Simulation summary

LaCu5Al7 (space group Imm2) | r²SCAN | electric field gradient Vzz at La: 1.59 ×10²¹ V/m² | La quadrupolar asymmetry parameter ηQ: 0.76 | modulus of the lanthanum nuclear quadrupole coupling e²Qq/h: 7.92 MHz | max. NQR freq. (La): 1.59 MHz
Mn₅P (space group Cmmm) | r²SCAN | calculated Eg: 0.00 eV
Ba₃Ni₂Sb₄ (space group C2/m) | r2SCAN+rVV10 | CIELAB lightness: 64 | CIE a*: -1 | CIE b*: 0.00 | metric chroma C*ab: 1
AgCr₂S₄ (space group P2/m) | r²SCAN | net magnetic moment μ: 0.73 Bohr magnetons per atom
Sr₂ZnTe₃ (space group Pnma) | r2SCAN+SOC | spin splitting of the valence band: 0.00 meV | linear spin-splitting coefficient for holes: 0.00 eV Å | conduction-electron spin splitting: 0.00 meV | conduction-band spin-splitting coefficient α: 0.00 eV Å
LiPaNS (space group R-3m) | r2SCAN shifted to the HSE06 gap | calculated absorption onset relative to the band gap: 0.00 eV | direct absorption edge (α = 10 μm⁻¹): 0.79 eV | direct absorption coefficient at 589 nm: 14 per μm | theoretical maximum power conversion efficiency of a 0.5 μm thick solar cell from direct absorption: 23.6 %
Y₃Sb₂As (space group I4/mmm) | r2SCAN+rVV10 | As 4s-band center vs. EF (occupied states): -10.44 eV | 4p-projected electron count per As site in the occupied bands: 4.0 | As 4p-band center vs. EF (occupied states): -2.35 eV
La₂AgPtO₆ (space group C2/m) | HSE06 | calculated minimum direct band gap: 1.47 eV